{"compound": "tetragonal NbCo2Si2", "space_group": "I4/mmm", "system": "(100) in-plane biaxial strain of +0.8%", "method": "SevenNet-l3i5 (machine-learned potential)", "lowest optical phonon at the zone centre (negative if imaginary) [cm⁻¹]": 156.0}